Simulation summary

According to r²SCAN+rVV10//rev-vdW-DF2, SiClN(C(CH3)(NCH(CH3)2))(CH(CH3)2)* dissociation to Cl* + SiN(C(CH3)(NCH(CH3)2))(CH(CH3)2)* over the nickel-terminated (100) facet of δ-Ni2Si (lattice constants b < a < c) (remark: not checked against measurements; the surface itself rearranges) has a reaction energy (each species adsorbed separately) of -0.13 eV.

According to r²SCAN ΔSCF on r²SCAN+rVV10 geometries, a C atom (in C13H17HfO; bonded to 3 H and C; 3.8 Å above the adsorbate-free surface's top heavy atom) of the adsorbed product of the step Si-H* + Hf(MeCp)2Me(OMe) → Si-Hf(MeCp)2(OMe)* + CH4 on Si(100)-(2×1):H with H–Si–Si–H dimers (at a coverage of 0.85/nm²) (remark: its lab check passed, but had no case like this; the product may have lower forms) has a core-level C 1s binding energy (from the vacuum level of the adsorbate-free surface, calibrated to one measured line) of 290.15 eV.

At the B3LYP-D4/C-PCM level, the Sn-O bond-breaking step in wet etching of a tin-oxo resist by aqueous H3PO4 (cluster model Sn(CH3)(OH)2-OSn(OH)2CH3) (plus 3 explicit H2O, etchant conc. 1 M, route beginning with attachment of the incoming group to the metal) (remark: this method missed its lab check; the metal has fewer neighbors than in many solids, so may react far more easily than its film; the metal may hold too few waters; ωB97M-V's barriers on metals are below measured ones; forms with a further bridge, which can be much lower, were left out) shows a Gibbs energy rise at 25 °C (between the two points that set ωB97M-V's barrier) of 27.0 kJ/mol.

According to DFT (r2SCAN), Mn substituting for Ru at the Σ3 (111)[1-10] symmetric tilt grain boundary in CsCl-type RuAl (most stable site, one solute atom per 0.62 nm²) has a shortest Mn-Ru distance from the solute of 2.33 Å, a shortest Mn-Al distance from the solute of 2.54 Å, a Bader charge of the Mn solute of 0.04 e, a Hirshfeld magnetic moment of the Mn solute of 3.07 μB and a Voronoi volume of the Mn solute of 13.6 Å³.

According to PBE0-D3(BJ)/SMD//B3LYP-D4, the aqueous cleavage of the B-N bond of B(OH)2-NHB(NH2)2 (a cluster model of boron nitride) by HF (3 further explicit waters, etchant at 1 mol/L, associative path) (remark: this method missed its lab check) has a Gibbs energy barrier at 25 °C (largest rise from the reactants or any minimum reached first) of 62.4 kJ/mol and a log10 of the Eyring rate per bond in s⁻¹ (25 °C, 1 mol/L of etchant) of 1.9.

According to r²SCAN + T-matrix and Boltzmann transport, zinc at an interstitial site in zinc-blende GaAs (F-43m) (charge state +2, free-carrier scattering neglected, defect concentration 1 × 10²⁰ cm⁻³) (remark: this method missed its lab check on dopants that give free carriers; the defect's scattering is probably a little low) has a lattice thermal conductivity at 300 K (free paths limited by boundaries to 20 nm) of 5.29 W/(m K), a lattice thermal conductivity at 300 K (free paths limited by boundaries to 100 nm) of 9.95 W/(m K) and a lattice thermal conductivity at 300 K (free paths limited by boundaries to 1000 nm) of 16.8 W/(m K).

At the r²SCAN-D4/SMD//B3LYP-D4 level, Si–Ge bond oxidation in Si(GeH3)(OH)2-GeH3 (SiGe cluster model) by aqueous HOCl (3 more waters included explicitly, 1 mol dm⁻³ etchant, oxidation proceeds stepwise) (remark: this method missed its lab check; ωB97M-V's barriers for Ge and SiGe are far above those from measured etch rates) shows a Gibbs energy barrier at 25 °C (largest rise from the reactants or any minimum reached first) of 53.6 kJ/mol and a log10 of the Eyring rate per bond in s⁻¹ (25 °C, 1 mol/L of etchant) of 3.4.

According to DFT (r2SCAN), heavily doped InAs (F-43m) with 3.12% substitution of In by Sn ([Sn] = 5.6×10²⁰ cm⁻³) (periodic doping, neutral charge state, lattice vectors held at pristine r2SCAN+rVV10 values, SOC off) (remark: the same calculation in HSE06 missed its lab check) has a calculated change in the band gap (undoped host with as many electrons in jellium) of -0.008 eV.

At the transition-state theory on PBE0-D3(BJ) level, the gas-phase reaction RuF3 + SiH4 → RuHF2 + SiH3F (remark: not checked against measurements; the reactants first form a complex; oxidative addition wasn't searched; at the collision or kT/h limit) shows a log10 of the rate per molecule in s⁻¹ under 100 Pa of the co-reactant (200 °C) of 6.9.

At the HSE06 on r²SCAN geometries level, an O atom (bonded to 2 In and 1 Ga; 3.51 Å from the defect) at an O vacancy (charge +2; the missing O was bonded to 3 In and 1 Zn; nearest metals In at 2.2 Å, Zn at 2.3 Å, In at 2.4 Å, In at 2.6 Å and Ga at 3.1 Å) in InGaZnO4 in the amorphous phase (remark: such values missed their lab check; a learned potential made the glass) shows a quadrupole coupling C_Q of ¹⁷O of 4.18 MHz.

According to RPBE on rescaled rev-vdW-DF2 geometries, Zn in place of one Si atom 0.6 Å below the Si-terminated hexagonal MoSi2(10-11) surface (remark: the same calculation in rev-vdW-DF2 missed its lab check on pure metals) has a substitution energy (Zn taken from solid Zn, Si returned to solid Si) of 0.37 eV and a segregation energy (from the like site 4.5 Å deep, negative if this site is favored) of -0.60 eV.

According to transition-state theory on r²SCAN+rVV10, a single Pd adatom on one layer of pseudomorphic Pd on Mo(110) (remark: not checked against measurements; the added element's arrangement is assumed) has a rate per path of hopping in the easiest direction (25 °C) of 2.8e+06 s⁻¹, a rate per path of hopping in the easiest direction (100 °C) of 4.2e+07 s⁻¹, a rate per path of hopping in the easiest direction (250 °C) of 9.1e+08 s⁻¹ and a rate per path of hopping in the easiest direction (400 °C) of 5e+09 s⁻¹.

At the r²SCAN-D4//ωB97X-D3(BJ) level, the gas-phase dissociative ionization e⁻ + NbO(OMe) → Nb(OMe)⁺ + O + 2 e⁻ (remark: not checked against measurements) shows a thermochemical threshold energy at 0 K of 13.74 eV.

According to ωB97M-V//ωB97X-D3(BJ), the gas-phase ion-pair formation e⁻ + GaF3(SMe2) → GaF3⁻ + Me2S⁺ + e⁻ (remark: not checked against measurements) has a thermochemical threshold energy at 0 K of 8.03 eV.

According to optB88-vdW//rev-vdW-DF2, the surface reaction NH2N_ads → NHN_ads + H_ads on single-crystal Cu(111) (remark: the same calculation in rev-vdW-DF2 missed its lab check) has an activation barrier from the adsorbed reactant of 1.33 eV.

According to rev-vdW-DF2, Hf(NH2)Br adsorbed on the Hf/N termination of HfN(100) (remark: the program warned about an electronic state) has a net Bader charge on the adsorbate of -0.28 e, a work function change on adsorption (one adsorbate per 1.03 nm²) of 0.16 eV and a highest harmonic wavenumber of the adsorbate of 3397 cm-1.

According to r²SCAN+rVV10, an antiparallel bilayer of HfS2 midway between AbC AcB and AbC BaC stacking (under a vertical pressure of 8 GPa, sites lettered from the bottom, anions in capitals) (remark: not checked against measurements) has an energy (enthalpy) relative to AbC AcB stacking of 54.38 meV per unit cell and an interlayer spacing between the facing atomic planes of 2.617 Å.

At the transition-state theory on HSE06-D3(BJ)//r²SCAN+rVV10 level, the etch step (*N)2(*NH)Si(OCH3) + HF(g) → (*N)2SiF(OCH3)···*NH2 (HF adding across the Si-N back bond (to *NH)) on β-Si3N4(0001) surface with 6.0 NH2 groups and 6.0 NH groups per nm² (simulation box with 1.50 nm² in-plane area) (remark: r2SCAN+rVV10 missed its lab check on barriers) shows a log10 of the rate of crossing the barrier in s⁻¹ (from the gas at 1 Torr, per free site, 250 °C) of -6.1, a log10 of the rate of crossing the barrier in s⁻¹ (from the gas at 1 Torr, per free site, 600 °C) of -2.7, a log10 of the rate constant of crossing the barrier in s⁻¹ (from the adsorbed state, 25 °C) of -13.7, a log10 of the rate constant of crossing the barrier in s⁻¹ (from the adsorbed state, 250 °C) of -2.5 and a log10 of the rate constant of crossing the barrier in s⁻¹ (from the adsorbed state, 600 °C) of 3.4.

According to ωB97M-V//PBE0-D3(BJ), gaseous Fe(mmp)3 (mmp: 1-methoxy-2-methyl-2-propoxo) has a ground-state spin multiplicity of 6.

At the CCSD(T)//PBE0-D3(BJ) level, the gas-phase reaction IrCp(CO)(NCMe) → IrCp(NCMe) + CO (NCMe: acetonitrile) (remark: not checked against measurements) shows a bond dissociation enthalpy at 298 K of 268.0 kJ/mol.

At the r²SCAN+rVV10//rev-vdW-DF2 level, the reaction Al(N(CH3)2)(Cp)* → Al(Cp)* + N(CH3)2* on Al-terminated γ-TiAl(110) (remark: the same calculation in rev-vdW-DF2 missed its lab check; the slab's lower magnetic state isn't used) shows an activation barrier from the adsorbed reactant of 1.03 eV.

According to r²SCAN+rVV10//rev-vdW-DF2, SiH3CH3 adsorbed on W(110) (remark: the same calculation in rev-vdW-DF2 missed its lab check on binding energies) has a harmonic free energy of adsorption at 10 Pa (200 °C) of -2.15 eV, a harmonic free energy of adsorption at 10 Pa (300 °C) of -1.89 eV and a harmonic free energy of adsorption at 10 Pa (400 °C) of -1.65 eV.

At the a mean-field microkinetic model on rev-vdW-DF2 (worse than guessing on published processes) level, the CoSi thermal ALD recipe (dose 1: Co(Me-amd)2, dose 2: Si3H8, substrate: Co/Si-terminated CoSi(100)) (doses: 10 Pa for 2 s then 100 Pa for 10 s, with 5 s purges, Me-amd: N,N'-dimethylacetamidinate) (remark: this model missed its lab check; growth from the precursor alone may be false; the precursor already loosens a ligand as it lands; the model has no sink for the precursor's carbon, so any that stays limits growth; by-products leave only because the model's crowding weakens their binding; unlimited, CVD-like growth from an endless supply of gas, off the film's composition, with solid C favoured) shows a net Co growth per cycle (100 °C) of 2.5 atoms/nm², a net Si growth per cycle (100 °C) of 4.9 atoms/nm², a net Co growth per cycle (300 °C) of 17000 atoms/nm², a net Si growth per cycle (300 °C) of 34000 atoms/nm², a net Co growth per cycle (400 °C) of 72000 atoms/nm² and a net Si growth per cycle (400 °C) of 140000 atoms/nm².

At the LC-ωPBE-D3(BJ)/SMD//B3LYP-D4 level, aqueous-phase Ta–O bond scission via O-attack of NH2OH on the Ta2O5 model cluster TaO(OH)2-OTaO(OH)2 (3 additional explicit waters, etchant concentration 1 mol L⁻¹, via initial coordination of the entering ligand to the metal, not the lowest route located) (remark: this method missed its lab check; the metal has fewer neighbors than in many solids, so may react far more easily than its film; the metal may hold too few waters; ωB97M-V's barriers on metals are below measured ones; forms with a further bridge, which can be much lower, were left out) shows a Gibbs energy barrier at 25 °C (largest rise from the reactants or any minimum reached first) of 58.8 kJ/mol.

According to HSE06 on r²SCAN+rVV10 geometries, polar orthorhombic (Pca21) HfO2 with Si on 3.12% of the cation sites and uncompensated vacancies on 1.56% of the O sites (stress-free, one quasi-random Hf31SiO63 cell) (remark: not checked against measurements) has a calculated band gap (counting any defect levels) of 2.41 eV.

According to harmonic transition-state theory on r²SCAN+rVV10//rev-vdW-DF2, the surface reaction CFO_ads → CO_ads + F_ads on single-crystal Rh(211) (remark: the same calculation in rev-vdW-DF2 missed its lab check on barriers; the saddle is mainly another motion than the bond's breaking; the slab's lower magnetic state isn't used) has a log10 of the forward rate constant in s⁻¹ (200 °C) of 8.7, a log10 of the forward rate constant in s⁻¹ (300 °C) of 9.5, a log10 of the forward rate constant in s⁻¹ (400 °C) of 10.0 and a log10 of the backward rate constant in s⁻¹ (300 °C, per site at unit coverages) of -2.4.

At the RPBE on r²SCAN geometries level, V_Ti migration in TiB2 (P6/mmm) (self-diffusion, chemical potential range limited by elemental solids or spontaneous vacancy formation, neighboring compounds on the phase diagram disregarded) (remark: the same calculation in r2SCAN missed its lab check; may not be converged with the cell's size; diffusion in real samples may be far faster) shows an activation energy of diffusion with equilibrium vacancies (Ti-rich) of 10.71 eV and an activation energy of diffusion with equilibrium vacancies (B-rich) of 7.60 eV.

According to B2GP-PLYP-D3(BJ)//ωB97X-D3(BJ), gaseous S2F2 (name: disulfur difluoride) (remark: not checked against measurements) has an anion vertical detachment energy of 3.13 eV.

According to transition-state theory with Eckart tunneling on PW6B95-D3(BJ)//ωB97X-D3(BJ), the gas-phase formation of AlH(CH3)Cl and CH3SiH2SiH3 from Al(CH3)2Cl and Si2H6 via ligand exchange (remark: not checked against measurements) has a log10 of the rate constant in cm³ molecule⁻¹ s⁻¹ (100 °C, high-pressure limit) of -27.7, a log10 of the rate constant in cm³ molecule⁻¹ s⁻¹ (200 °C, high-pressure limit) of -25.0, a log10 of the rate constant in cm³ molecule⁻¹ s⁻¹ (300 °C, high-pressure limit) of -23.3 and a log10 of the rate constant in cm³ molecule⁻¹ s⁻¹ (400 °C, high-pressure limit) of -22.0.

According to CCSD(T)//ωB97X-D3(BJ), the gas-phase dissociative ionization e⁻ + nPrSH → CH3CH2CH2S + H⁺ + 2 e⁻ (parent molecule: 1-propanethiol) (remark: not checked against measurements) has a thermochemical threshold energy at 0 K of 17.27 eV.

At the hybrid DFT (HSE06) level, an aluminum dopant on a gallium site complexed with a gallium vacancy in wurtzite GaN (charge 0, spin 3/2, about Cs symmetry, nucleus: N with 1 Al at 1.87 Å and 2 Ga at 1.92 Å, 3.51 Å from the atom with the most spin) shows a principal ¹⁴N hyperfine value (smallest in size) of 2.04 MHz, a principal ¹⁴N hyperfine value (middle in size) of 2.15 MHz, a principal ¹⁴N hyperfine value (largest in size) of 30.2 MHz and a core-polarization part of the isotropic ¹⁴N hyperfine coupling of -9.65 MHz.

At the r²SCAN+rVV10 level, NF3 adsorbed on low-cristobalite SiO2(101) with a surface Si–CH3 density of 4.9 nm⁻² (associative (non-dissociative) adsorption at 0.61 nm⁻²) (remark: at best metastable, as a reacted form is lower in r2SCAN+rVV10) shows a net Bader charge on the adsorbate of -0.02 e and a vacuum level shift on adsorption of 0.06 eV.